First-principles data

[WC] NaSrTiBiO₆ (F4̄3m): cell volume per atom = 12.9 Å³ per atom
[DFT-r2SCAN] In₄N₃P (Cm): cell volume per atom = 17.9 Å³ per atom